DFT results

When Zr3Sc3Ru2Pt4 in I4/mmm is calculated with SG4, the cell volume per atom is 17 A^3/atom.

When Ba2SrCu6Ga3 in C2/m is calculated with r²SCAN+SOC, the cell volume per atom is 22 A^3/atom.

When TiRuNiAl in F-43m is calculated with rMS-RPBEl, the cell volume per atom is 13 A^3/atom.

When ordered AlP0.75As0.25 in I-42m (-1.2% uniaxial strain along [001]) is calculated with GFN1-xTB (tight binding), the cell volume per atom is 21 A^3/atom.

When hafnium diphosphide in P4/nmm is calculated with HSE06 hybrid DFT, the cell volume per atom is 16 A^3/atom.

We ran DFT-LDA on Sr2AlFeO6 in Fm-3m (remark: not the ground state) and found that its cell volume per atom is 10 A^3/atom.

We ran optB88-vdW on stannite-type Cu2ZnSiTe4 and found that its cell volume per atom is 28 A^3/atom.

We ran HSE06 hybrid DFT on Ti2NiAu in P4mm (-1.2% biaxial strain in the (100) plane) and found that its cell volume per atom is 15 A^3/atom.

We ran GGA-PBEsol on Cd4Hg2STe5 in P3m1 (+1% biaxial strain in the (0001) plane) and found that its cell volume per atom is 33 A^3/atom.

We ran optB86b-vdW on Na3AgAu2C6 in C2/m and found that its cell volume per atom is 18 A^3/atom.

When PtAg3 in Pm-3m (-1% uniaxial strain along [001]) is calculated with MACE-MPA-0 (machine-learned potential), the cell volume per atom is 17 A^3/atom.

We ran GGA-PBEsol on CdZn2S3 in Imm2 and found that its cell volume per atom is 21 A^3/atom.

We ran MACE-MPA-0+D3(BJ) (machine-learned potential) on tetraarsenic triselenide in R-3m and found that its cell volume per atom is 22 A^3/atom.

When ScGaS3 in P21/m is calculated with PET-OMat-S+D3(BJ) (machine-learned potential), the cell volume per atom is 22 A^3/atom.

We ran Stillinger-Weber (force field) on ordered CdS0.2Se0.6Te0.2 in R3m (at 8 GPa) and found that its cell volume per atom is 25 A^3/atom.

We ran GGA-PBEsol on Sc3MoRu2 in P4/mmm and found that its cell volume per atom is 17 A^3/atom.